According to HSE06+D3, a freestanding sheet of BiYO2I2 (space group P4mm) (number of layers: 1) (remark: doubtful) has an ionization energy of 6.8 eV. At the HSE06 level, intermetallic Ba3Al2Sn2(100) (space group Immm) (9.1 Å thick) (remark: doubtful: it includes the strain energy of another functional's geometry) shows a surface energy of 0.7 J/m2. According to PBEsol, Sn2InPd2RhY3(010) (space group Amm2) (6.6 Å thick) has a work function of 3.5 eV. At the HISS level, intermetallic PdAu2Sn2(001) (space group C2/c) (9.8 Å thick) shows a work function of 4.6 eV. According to HSE06+D3(BJ), an I-on-S substitution (3-fold site) in bismuth sulfide Bi3S4 (space group R-3m) (1 of 16 replaced) has a density of states within about 0.4 eV of the Fermi level of 0.306 states/eV per atom. According to HSE06, an Al-on-In substitution in InAgGeS4 (space group I-4) (1 of 5 replaced) has a computed widest gap near the Fermi level of 2.808 eV and a computed gap between filled and empty levels of 2.808 eV. According to PBEsol, H substituting for O in SrCa2TeO6 (space group R-3) (1 in 18) has a net spin moment of the cell of 1 μB and a largest spin moment on one atom of 0.137 μB. At the HISS level, a Pb-on-Ge substitution in Sc2GeTe4 (space group C2/m) (1 of 5 replaced) shows a computed widest gap near the Fermi level of 1.158 eV and a computed gap between filled and empty levels of 1.158 eV. Experiment gives undoped BeSe (adamantine, F-43m) a band gap of 4.3 eV (300 K). At the HSE06 level, Ag substituting for Be in zinc-blende BeSe (space group F-43m) (1 in 27) shows a computed widest gap near the Fermi level of 2.669 eV and a largest spin moment on one atom of 0.146 μB. At the PET-OMAD-S (machine-learned potential) level, CuAgAl12 (space group C2/m) shows a volume of 16 Å³/atom. At the r2SCAN level, silver gallium telluride (AgGaTe2) (space group Pmn2_1) shows a density of states within about 0.4 eV of the Fermi level of 0.100 states/eV per atom. At the PET-OMAD-S+D3(BJ) (machine-learned potential) level, the indium aluminum gallium selenide InAlGaSe3 (space group Cm) shows a bulk modulus of 33 GPa. According to LDA, intermetallic Hf2CoAu(010) (space group P2_1/m) (8.3 Å thick) has a work function of 4.3 eV. At the r2SCAN+SOC level, Pd substituting for Ru in Nb4VRu (space group P4/mmm) (1 in 4) shows a density of states within about 0.4 eV of the Fermi level of 0.945 states/eV per atom. At the r2SCAN+SOC level, Y2ZnIn (space group P4/mmm) shows a computed band gap of 0.0 eV. According to LDA, intermetallic Pd8Cu3(100) (space group C2/m) (8.3 Å thick) has a density of states within about 0.2 eV of the Fermi level of 1.447 states/eV per atom. At the PET-OMat-S (machine-learned potential) level, Ga3Al3S6TeSe2 (space group Cm) shows a bulk modulus of 29 GPa. At the HSE06 level, the niobium cobalt silicide NbCoSi (space group P4/nmm) (remark: doubtful: it includes the strain energy of another functional's geometry) shows an energy of formation of -0.6 eV/atom. According to r2SCAN, Cd4Ac4As3PO4 (space group I4mm) has a hole mass (harmonic mean over directions) of 0.330 m_e and an energy of mixing from AcCdPO and AcCdAsO in the P4/nmm structure of 0.943 meV/atom. At the BEEF-vdW level, a neutral Ta vacancy in TaNb6Pd (space group I4/mmm) (32-atom cell, from the pure elements) (remark: doubtful: it includes the strain energy of another functional's geometry) shows a defect formation energy of 2.2 eV. According to PBEsol, intermetallic Ag4Al3 (space group R3m) has a volume of 16 Å³/atom. According to r2SCAN+SOC, the (11-20) surface of V4W (space group R-3m) (8.5 Å film) has a density of states within about 0.2 eV of the Fermi level of 1.248 states/eV per atom. According to r2SCAN, intermetallic MgScZr(100) (space group P4/nmm) (8.0 Å thick) has a work function of 3.3 eV. According to r2SCAN, Ba6Au3As2P (space group Immm) has a shear modulus (Hill average) of 22.90 GPa, a Young's modulus (Hill average) of 57.70 GPa, an energy of mixing from Ba2AuP and Ba2AuAs in the Fm-3m structure of -0.104 meV/atom, a Poisson's ratio (Hill average) of 0.260, a longitudinal speed of sound in a polycrystal of 3.164 km/s and a transverse speed of sound in a polycrystal of 1.802 km/s.